First-principles data

TiSn3S8 [P3m1], +1% uniaxial strain along [1-100]
functional: MVS
calculated band gap: 0.81 eV

nickel cobalt gallium oxide Ni2CoGaO6 [#146], +2% biaxial strain in the (0001) plane
functional: DFT (PBEsol)
net magnetic moment: 0.20 μB per atom

Xe [#229]
functional: GW (G0W0@PBEsol)
calculated band gap: 9.45 eV
experimental value: Xe (solid): band gap = 9.3 eV (at normal density)

cadmium manganese oxide CdMnO3 [#140]
functional: TPSS
remark: not the ground state
largest spin moment on one atom: 2.640 μB